Calculations on the band of the bend of OH bonded to two Hf (mixed with the antisymmetric Hf-O stretch of OH bonded to two Hf; the 3rd highest in wavenumber of 4 such; one mode per cell) at the reacting site after the step O-H* + HfCl4 → O-HfCl3* + HCl on amorphous HfO₂ slab bearing 6.7 OH per square nanometer of surface (computational cell 1.2 nm² in area) with rev-vdW-DF2 (remark: not checked against measurements; one small patch, and a learned potential made the glass; the product may have lower forms) yield an infrared intensity (per cell, field normal to the surface) of 7.7 km/mol. With r2SCAN+rVV10, we obtain for Hf₀.₅Zr₀.₅O₂:Be (Pca2₁, 3.12% cation-site substitution, 1.56% of O sites vacant for charge balance) (ε = +2% (biaxial), (111) film, Zr₁₆Hf₁₅BeO₆₃ SQS supercell, uniform P reversal, spacer and polar layers trading places) (remark: this method missed its lab check; another path to the same state is lower; real films switch at far lower fields) an intrinsic coercive field from the path's steepest slope (forward) of 26.3 MV/cm and an intrinsic coercive field from the path's steepest slope (backward) of 13.0 MV/cm.